Calculations on monoclinic Pt3S4TeSe (Cm) with r²SCAN+rVV10 (remark: doubtful: it includes the strain energy of another functional's geometry) yield an energy relative to the composition-weighted average of Pt3S4Te2 and Pt3S4Se2 in their C2/m forms of 2.828 meV/atom.